Calculated properties

SnGe2SiS8 [P2]; HSE06; average nearest-neighbor distance around S (CN = 2) 2.248 Å
Ba2Cu2S3O [Fmmm]; r2SCAN; average nearest-neighbor distance around S (CN = 2) 2.381 Å
Ca2Ti2S3O3 [Fmm2]; HSE06; average nearest-neighbor distance around S (CN = 2) 2.452 Å
In4Te3S [Fmm2]; HSE06; average nearest-neighbor distance around S (CN = 2) 2.485 Å